1. amorphous In-Ga-Zn oxide (In:Ga:Zn = 10:1:1), O atom (bonded to 4 In; 2.94 Å from the defect) at an O vacancy holding one H (charge +1; as H on metal; the missing O was bonded to 4 In; nearest metals In at 2.0 Å, In at 2.5 Å, In at 2.6 Å, In at 3.4 Å and In at 4.2 Å): r²SCAN (remark: such values missed their lab check; a learned potential made the glass) nuclear quadrupole coupling constant C_Q of ¹⁷O -4.21 MHz, EFG asymmetry parameter η 0.49
2. amorphous indium gallium zinc oxide with an atomic ratio of In:Ga:Zn = 1:3:6, O atom (bonded to 1 In and 2 Ga; 3.93 Å from the defect) at interstitial H (charge +1; as a hydroxyl; nearest metals Zn at 2.2 Å, Zn at 2.4 Å, Ga at 2.4 Å, In at 2.7 Å and Zn at 2.8 Å): r²SCAN (remark: such values missed their lab check; a learned potential made the glass) nuclear quadrupole coupling constant C_Q of ¹⁷O 5.20 MHz, EFG asymmetry parameter η 0.33
3. adsorbate-free W (110) facet, surface W atom (bonded to H and 10 W, and to N of the adsorbate; 0.1 Å above the adsorbate-free surface's top heavy atom) beside the adsorbed product of the step N2H4 → NHNH2* + H* (N2H4 dissociates at a bond to H), coverage 0.88 × 10¹⁴ cm⁻²: PBEsol ΔSCF on r2SCAN+rVV10 geometries (remark: its lab check passed, but had no case like this; the product may have lower forms) W 4f7/2 binding energy (referenced to the Fermi level, calibrated to one measured line) 31.36 eV, tungsten 4f7/2 core-electron binding energy shift (ΔCEBE) from the same level in the substrate -0.03 eV
4. gaseous Zr(NMe2)3(O2CH), name: tris(dimethylamido)(formato)zirconium: binary-encounter-Bethe (BEB) theory on Hartree-Fock orbitals with an ωB97M-V threshold (remark: not checked against measurements) Maxwellian-averaged ionization rate coefficient at an electron temperature of 2 eV 9.3e-16 m³/s, Maxwellian-averaged ionization rate coefficient at an electron temperature of 3 eV 6.3e-15 m³/s, Maxwellian-averaged ionization rate coefficient at an electron temperature of 5 eV 3.9e-14 m³/s, Maxwellian-averaged ionization rate coefficient at an electron temperature of 10 eV 2e-13 m³/s
5. amorphous In-Ga-O with In:Ga = 1:1, H atom (neighbours Ga at 1.71 Å (which has 4 O), Ga at 2.00 Å (4 O); nearest O at 2.36 and 2.58 Å) at interstitial H (charge -1; as H on metal; nearest metals Ga at 1.7 Å, Ga at 2.0 Å, In at 3.1 Å, In at 3.1 Å and In at 3.3 Å): LAK on r2SCAN geometries (remark: such values missed their lab check, which had only other elements; a learned potential made the glass; usually not the lowest form at this charge) nuclear quadrupole coupling constant C_Q of ²H 0.041 MHz, EFG asymmetry parameter η 0.56
6. splitting of the Si–O linkage of Si(OH)3-OSi(NH2)3 (a molecular model of silicon oxynitride) by the F⁻ anion in aqueous media, associative attack at 1 molar etchant, with 3 more water molecules included explicitly: LC-ωPBE-D3(BJ)/SMD//B3LYP-D4 (remark: this method missed its lab check) Gibbs free energy of activation ΔG‡ at 25 °C for the greatest climb from the reactants or any previously reached minimum 67.3 kJ mol⁻¹, log10 of the Eyring rate constant per bond (s⁻¹) at 25 °C and 1 M etchant 1.0
7. Ge-Ge bond oxidation by aqueous H2SO5 in wet etching of germanium (modeled as a GeH(OH)2-GeH3 cluster), 3 extra waters included explicitly, relative to the preassociated etchant at 1 M, multistep oxidation path: LC-ωPBE-D3(BJ)/SMD//B3LYP-D4 (remark: this method missed its lab check; the change with temperature is unreliable; B3LYP-D4 and ωB97M-V disagree, so the saddle may be misplaced; ωB97M-V's barriers for Ge and SiGe are far above those from measured etch rates) log10 of the Eyring rate constant per bond (s⁻¹) at 80 °C and 1 M preassociated etchant -6.7, log10 of the Eyring rate constant per bond (s⁻¹) at 130 °C and 1 M preassociated etchant -5.5
8. zirconium disilicide (#63), Co diffusing by the vacancy mechanism, replacing Si, paired with a vacancy on the Si sublattice, axis lengths c < a < b: optB86b-vdW on r2SCAN geometries (remark: not checked against measurements; activation energies built on it missed their lab check) activation energy for migration in the [001] direction 2.00 eV, upper estimate of the hopping barrier for two-dimensional migration within the (010) plane 2.16 eV, Em (3D), upper bound 2.39 eV, energy of the highest solute–vacancy exchange transition state above the lowest-energy solute–vacancy pair 2.00 eV
9. bare TiN(100), O atom (in C4H10AlO; bonded to C and Al, and to Ti of the surface) of the adsorbed product of the step AlMe2(OiPr) → AlMe(OiPr)* + Me*, coverage 0.86 per nm²: r2SCAN+rVV10 (remark: the program warned about the relaxation's electronic state; the product may have lower forms) bonded O–C distance 1.42 angstrom, bonded O–Al distance 1.73 angstrom, O–Ti(surf) bond length 2.24 angstrom, height relative to the topmost heavy atom of the surface before adsorption 2.1 angstrom
10. aqueous Ti(OH)2F-OTi(OH)3 + H2O2 reaction (Ti–O cleaved, etchant O–O bond preserved, TiO2 cluster model), microsolvated by 3 extra waters, 1 mol/L etchant, metal binds the entering ligand first: PBE0-D3(BJ)/SMD//B3LYP-D4 (remark: this method missed its lab check; includes the metal's uptake of water; the metal may hold too few waters; forms with a further bridge, which can be much lower, were left out) Gibbs free energy of the reactant complex relative to the separated reactants at 25 °C 0.0 kJ mol⁻¹, Gibbs free energy difference ΔG at 25 °C of transition state 1 (Ti-O formation accompanied by H transfer) with respect to the sum of the isolated reactants 18.5 kJ mol⁻¹, ΔG(INT1) at 25 °C relative to separated reactants (scissile bond intact, incoming non-water ligand coordinated to the metal) -19.2 kJ mol⁻¹, Gibbs energy ΔG of transition state 2 (transfer of hydrogen) relative to the infinitely separated reactants at 25 °C -19.0 kJ mol⁻¹, Gibbs free energy change at 25 °C from the separated reactants to the second intermediate, with the bond intact and a new non-water ligand on the metal center -39.2 kJ mol⁻¹, TS3 free energy referenced to the free reactants (H transfer, 25 °C) -12.9 kJ mol⁻¹
11. a 3-atom Zn cluster on Rh(111), unreacted with the surface: RPBE (remark: the same calculation in r2SCAN+rVV10 missed its lab check) energy difference between heaped or upright and flat-lying structures (former minus latter) 1.00 eV
12. tungsten disilicide (#139), Si-site vanadium, element-rich limits at μi = μi(pure element) or where a vacancy formation energy reaches zero, other compounds neglected: r²SCAN (remark: not checked against measurements; may not be converged with the cell's size) solution energy of V under W-rich conditions, relative to bulk V 1.35 eV, solution energy of V under Si-rich conditions, relative to bulk V 1.82 eV
13. OH-terminated amorphous HfO2 (6.7 OH nm⁻²), surface Hf atom (bonded to 5 O; 3.1 Å below the adsorbate-free surface's top heavy atom) beside reacted SiH2 (turned into H3OSi (with OH from the slab, on O)), coverage 0.84 × 10¹⁴ cm⁻²: PBEsol ΔSCF on r2SCAN+rVV10 geometries (remark: its lab check passed, but had no case like this; one small patch, and a learned potential made the glass; other products may be lower; less sure, as electrons probably drifted into a level that the hole pulls down; less sure for a transition metal in a compound) hafnium 4f7/2 core-electron binding energy shift (ΔCEBE) from the same level in the substrate -0.14 eV
14. vanadium aluminum carbide (#194), La diffusing by the vacancy mechanism, occupying the Al lattice site, associated with a missing Al atom: r²SCAN (remark: this method missed its lab check; may not be converged with the cell's size; diffusion in real samples may be far faster) activation energy of diffusion with equilibrium vacancies, referenced to bulk Al 2.95 eV
15. dissociation Si2H6* → SiH3SiH2* + H* on the mixed Ru/Si-terminated RuSi(110) surface (CsCl structure) precovered with 3.1 PF3 per nm², 0.97 nm² surface supercell: r2SCAN+rVV10//rev-vdW-DF2 (remark: the same calculation in rev-vdW-DF2 missed its lab check on clean surfaces' barriers; an adsorbate has partly split) Ea of the reverse step, with the products adsorbed apart as the reference 0.99 eV
16. bare, unpassivated NiSi(010) (space group No. 62, Pnma setting, b shortest), surface Ni atom (bonded to 4 Si, and to F of the adsorbate; 0.1 Å above the adsorbate-free surface's top heavy atom) beside intact adsorbed SF4, coverage 0.89 × 10¹⁴ cm⁻²: PBEsol ΔSCF on r2SCAN+rVV10 geometries (remark: its lab check passed, but had no case like this; the thin slab distorts; the surface is metastable, as it has a lower form; its calibration, in a metal, may not carry over; at best metastable, as a reacted form is lower) Ni 2p3/2 binding energy (referenced to the Fermi level, calibrated to one measured line) 852.76 eV
17. interstitial O near the interface of Al2O3 on 4H-SiC(0001), 5.2 Å into the amorphous Al2O3 from interface 2, the C face, (000-1), of 4H-SiC against Al2O3, bonded to 2 Al at charge 0, bonded to 3 Al at charge -2: HSE (remark: one site in one model) net spin polarization N↑ − N↓ in charge state -1 1 μ_B, d_min of the O atom (bond to Al, q = -1) 1.875 angstrom, IAO charge of the O atom, charge state -1 -0.64 e, largest local magnetic moment by Hirshfeld analysis, on O, charge state -1 0.48 μ_B
18. an extra Be atom in hydrogenated amorphous silicon nitride (SiN:H) with 20% H, charge 0, mean over cells: PBEsol on r2SCAN geometries (remark: not checked against measurements; the glass is a bond-switching model; a lower path may be missing; may be too low, as a lower state was found; the guest binds to a flaw of the glass in some cells) Em (10 Å, from lowest-energy site) 2.78 eV
19. Si2N2O (Cmc21), Mn on Si's site, charge -2, spin 5/2, about C1 symmetry, nucleus: Mn with 1 O at 1.92 Å and 3 N at 1.99 to 2.02 Å, part of the defect and with the most spin: HSE N↑ − N↓ in the atom's Voronoi cell 4.538 electrons, net s-electron spin within the atom's projector augmented-wave sphere 0.025 electrons, atomic p spin population ρp (PAW sphere) 0.068 electrons, d-projected spin magnetization within the atom's PAW sphere 4.323 electrons
20. Al(iPr-amd)(CH3)* → Al(CH3)* + iPr-amd* on Al-terminated Ni2Al3(10-11), iPr-amd: N,N'-diisopropylacetamidinate: harmonic transition-state theory on optB88-vdW//rev-vdW-DF2 (remark: the same calculation in rev-vdW-DF2 missed its lab check on barriers; DFT didn't follow the whole path) log10 of the forward rate coefficient in s⁻¹ at 200 °C -1.2, log10 of the forward rate coefficient in s⁻¹ at 300 °C 1.3, log10 of the forward rate coefficient in s⁻¹ at 400 °C 3.0, log10 of the reverse rate coefficient in s⁻¹ per surface site at 300 °C, for unit coverages of the reacting species -0.9
21. a single Pd adatom at a close-packed step of Pd(100): r2SCAN+rVV10 (remark: this method missed its lab check on barriers; the slab's magnetism may be an artefact) terrace hopping barrier, upper terrace 0.806 eV, diffusion barrier for hopping along the lower step edge 0.494 eV, hopping barrier for interlayer transport down the step, measured from the upper-edge site 1.152 eV, Ehrlich–Schwöbel barrier via hopping (saddle-point energy at the step minus that on the terrace) 0.382 eV, exchange barrier for interlayer transport down the step, measured from the upper-edge site 0.877 eV, ES barrier for descent by exchange, E_saddle(step) − E_saddle(terrace) 0.107 eV
22. reaction Cu(dmap)2* → Cu(dmap)* + dmap* on Al-terminated θ-CuAl2(001) precovered with 10.9 O per nm², 1.83 nm² cell, dmap: 1-dimethylamino-2-propoxide: optB88-vdW//rev-vdW-DF2 (remark: the same calculation in rev-vdW-DF2 missed its lab check on clean surfaces' barriers; the layer has a lower arrangement that the search missed; the surface itself rearranges; the layer rearranges into a higher form than its reference, and a lower one may exist; the clean surface was searched harder than the layer; it binds differently on the clean surface; the clean surface's cell may differ in width; the clean surface's value is doubtful) ETS(covered) − ETS(clean), both relative to the gas phase 0.81 eV
23. reaction Mo(acac)3* → Mo(CH3C(O)CC(CH3)O)(acac)2* + H* on Mo(110) precovered with 14.3 Zn per nm², 1.75 nm² cell, acac: acetylacetonate: optB88-vdW//rev-vdW-DF2 (remark: the same calculation in rev-vdW-DF2 missed its lab check on clean surfaces' barriers) Ea from the adsorbed reactant 1.74 eV, transition-state energy relative to the gas-phase reactant 0.85 eV
24. rutile SnO2 (P42/mnm), Hg on Sn's site, charge -1, spin 1/2, about C2h symmetry, nucleus: Sn with 6 O at 2.03 to 2.08 Å, 3.72 Å from the atom with the most spin, mean of 2 alike: HSE (remark: rough, as it's sensitive to the k-mesh; the isotropic part lacks core polarization) Fermi contact term of the ¹¹⁹Sn hyperfine interaction 49.7 MHz, ¹¹⁹Sn dipolar hyperfine coupling T (A∥ = a_iso + 2T) -3.14 MHz
25. the reaction Ru(tmm)(CO)3* → Ru(tmm)(CO)2* + CO* on Ru(10-15) precovered with 8.9 NH per nm², 1.69 nm² cell, tmm: trimethylenemethane: harmonic transition-state theory on RPBE//rev-vdW-DF2 (remark: may be too fast, as any rise to the separated fragments isn't counted) log10 of the reactive sticking probability at 300 °C, assuming no blocking by the layer -20.8
26. the reaction Al(CH3)Cl2* → Al(CH3)Cl* + Cl* on Al/Ru-terminated RuAl(110): rev-vdW-DF2 Al–Cl distance in the transition state, breaking bond 2.36 angstrom, abs(ν_imag) at the TS, rigid slab 39 cm^-1, net Bader charge of the adsorbate at the transition state -0.10 e, zero-point energy contribution to the forward activation barrier -0.03 eV
27. H-covered Ge(111) with one adatom bound to each topmost Ge, etch step (*Ge)SiH2(OH) + H2O(g) → *GeH + SiH2(OH)2(g) (H2O breaking the last Si-Ge back bond), 1.25 nm² supercell: r2SCAN+rVV10 change in zero-point energy from the adsorbed reactant to the transition state 0.01 eV, vibrational zero-point correction to the saddle-point energy relative to the infinitely separated reactants 0.09 eV, zero-point vibrational energy (ZPVE) correction to the pre-reaction adsorption energy 0.07 eV, zero-point energy correction to the reaction energy from separated reactants to separated products -0.01 eV
28. beta-gallium oxide (#12), Mg_Ga-Ge_Ga, charge +1, spin 1/2, on the Ga site with 4 O at a mean 1.84 Å and the Ga site with 6 O at a mean 2.00 Å, about C1 symmetry, nucleus: Ga with 4 O at 1.82 to 1.91 Å, 3.25 Å from the atom with the most spin: HSE (remark: the isotropic part lacks core polarization) ⁶⁹Ga isotropic hyperfine coupling -38.8 MHz, b(⁶⁹Ga) (axial hf term, A∥ = a + 2b) 0.56 MHz
29. the reaction SiHCl3* → SiHCl2* + Cl* on Si-terminated Mo3Si(110) precovered with 3.7 PF3 per nm², 1.35 nm² cell: r2SCAN+rVV10//rev-vdW-DF2 (remark: not checked against measurements) reaction energy for separately adsorbed reactants and products -0.44 eV
30. threefold-coordinated Si atom with one dangling bond and three Si neighbours, near the interface between SiO2 and Si(001), 0.7 Å into the Si from interface 2, total charge 0, reaction: Si-F + H2O → Si-OH + HF: RPBE (remark: one path at one site in one model; not checked against measurements) Ea (forward) 1.03 eV, back-reaction barrier, Eb,rev 0.84 eV, ΔE = E_final − E_initial 0.19 eV
31. θ-Al2O3 (C2/m), Mg on Al's site next to interstitial H, charge -1, spin 1/2, on the Al site with 6 O at a mean 1.93 Å, about C1 symmetry, nucleus: O with 3 Al at 1.76 to 1.82 Å, 2.52 Å from the atom with the most spin: HSE (remark: this charge is never the stable one) Fermi contact hyperfine coupling a_iso of ¹⁷O -39.0 MHz, anisotropic ¹⁷O hyperfine coupling constant b (A∥ = a + 2b) -6.82 MHz, electric quadrupole interaction constant eQV_zz/h of O-17 3.52 MHz, EFG asymmetry parameter η 0.30, N↑ − N↓ in the atom's Voronoi cell 0.042 electrons, net s-electron spin within the atom's projector augmented-wave sphere 0.004 electrons
32. amorphous Ga-Zn-O with Ga:Zn = 1:1, Zn atom (bonded to 4 O; 3.71 Å from the defect) at an O vacancy holding one H (charge +1; as H on metal; the missing O was bonded to 1 Ga and 3 Zn; nearest metals Zn at 1.9 Å, Zn at 1.9 Å, Ga at 2.0 Å, Zn at 2.4 Å and Zn at 3.7 Å): r²SCAN (remark: not checked against measurements; a learned potential made the glass; without the cell's charged background, about 0.2 eV higher per unit of positive charge; with the core hole its sign may differ) initial-state zinc 1s core-electron binding energy minus its mean value in the film without defects -0.22 eV, initial-state Zn 1s core-level shift (CLS) from the same atom's binding energy in the pristine structure 0.19 eV